As2SSe2 in No. 166 / B1WC / calculated band gap: 1.02 eV [lab value: As2SSe2 (amorphous): optical gap = 1.62 eV (298 K, glass; edge at 15% transmission, 0.178 cm thick (absorption about 8 cm-1), optical transmission)]